Task: estimate the r2SCAN result for RbMgRu4SiAs3 (I4/mmm).
Answer: density 6.49 g/cc, ΔE vs. competing phases 9 meV per atom, cohesive energy per atom 4.61 eV/atom and electronic DOS g(EF) 0.20 per eV per atom